When Mg₂Lu (P6₃/mmc, #194) is calculated with TPSS, the near-Fermi-level density of states (DOS, window half-width ≈ 0.2 eV) is 0.916 states/eV per atom.
When Pt is calculated with PBE, the near-Fermi-level density of states (DOS, window half-width ≈ 0.2 eV) is 1.872 states/eV per atom, the Fermi velocity averaged over the Fermi surface is 4.073 10⁵ m/s, the GH is 58.61 GPa, the Young's modulus (Voigt–Reuss–Hill average) is 163.2 GPa, the second-order elastic constant C11 is 313.2 GPa and the second-order elastic constant C12 is 222.4 GPa. Experimentally, it has a shear modulus of 61 GPa (polycrystal, 291 K, pure, cast), a Young's modulus of 166 GPa (fcc), a C11 of 346.7 GPa (fcc, 298 K) and a C12 of 250.7 GPa (fcc, 298 K).
We ran PBE on In₃O₄I (P4/mmm, #123) (remark: doubtful) and found that its near-Fermi-level density of states (DOS, window half-width ≈ 0.2 eV) is 0.028 states/eV per atom.
We ran PBEsol on MnFe3N (P4/mmm) and found that its near-Fermi-level density of states (DOS, window half-width ≈ 0.2 eV) is 1.124 states/eV per atom, its degree of spin polarisation around EF is -33.37 % and its largest on-site spin moment is 2.949 Bohr magnetons.
We ran WC on Ga4AlAs2Sb3 (R3m) (remark: doubtful) and found that its near-Fermi-level density of states (DOS, window half-width ≈ 0.2 eV) is 0.031 states/eV per atom.
We ran AM05 on Fe (Fm-3m, #225) and found that its near-Fermi-level density of states (DOS, window half-width ≈ 0.2 eV) is 1.631 states/eV per atom, its Fermi velocity averaged over the Fermi surface is 3.776 10⁵ m/s, its degree of spin polarisation around EF is -6.76 %, its GH is 191.1 GPa, its Young's modulus (Voigt–Reuss–Hill average) is 477.4 GPa and its second-order elastic constant C11 is 469.6 GPa. In experiments on Fe (Im-3m), the shear modulus is 80 GPa (99.9+% purity). In experiments on Fe (α, bcc, Im-3m), the Young's modulus is 207 GPa (298 K).
We ran PBE on VAg₃ (Pm-3m, #221) (+1% uniaxial strain along [111], other dimensions held) and found that its near-Fermi-level density of states (DOS, window half-width ≈ 0.2 eV) is 0.692 states/eV per atom, its Fermi velocity averaged over the Fermi surface is 3.331 10⁵ m/s, its degree of spin polarisation around EF is 38.89 %, its largest on-site spin moment is 2.773 Bohr magnetons, its strain-induced change in total energy is 0.797 meV per atom and its uniaxial stress (tension positive) is 1.468 GPa.
When hcp Ru (P63/mmc) (-0.75% biaxial strain in the (10-10) plane) is calculated with rSCAN, the near-Fermi-level density of states (DOS, window half-width ≈ 0.2 eV) is 0.768 states/eV per atom and the Fermi velocity averaged over the Fermi surface is 6.778 10⁵ m/s.
We ran PBE on ordered Zr₀.₅Ti₀.₅NbN₂ (C2/m, #12) (-1% uniaxial strain along [100]) and found that its near-Fermi-level density of states (DOS, window half-width ≈ 0.2 eV) is 0.333 states/eV per atom, its strain-induced change in total energy is 1.079 meV per atom and its uniaxial stress (tension positive) is -3.241 GPa.
When RuBr₃ (P6₃/mcm, #193) (+1.2% biaxial strain in the (0001) plane) is calculated with optB88-vdW, the near-Fermi-level density of states (DOS, window half-width ≈ 0.2 eV) is 0.742 states/eV per atom.
When Ta₅C₂N₃ (R-3m, #166) (at 8 GPa) is calculated with PBE, the near-Fermi-level density of states (DOS, window half-width ≈ 0.2 eV) is 0.371 states/eV per atom.
When MoAl2 (I4/mmm) is calculated with PBE, the near-Fermi-level density of states (DOS, window half-width ≈ 0.2 eV) is 0.918 states/eV per atom and the Fermi velocity averaged over the Fermi surface is 3.056 10⁵ m/s.